DFT results

compound  system  functional  remark  overall barrier (largest rise from any state to a later one, desorption included) [eV]
clean iridium (111) surface  reaction F* + BF2* → BF3 (ligand's removal by a reducing agent's fragment; following BF3 → BF2* + F*; the grafted B is bonded to one Ir of the surface), in-plane supercell area 1.02 nm²  RPBE//r²SCAN+rVV10  not checked against measurements; no saddle was found  0.00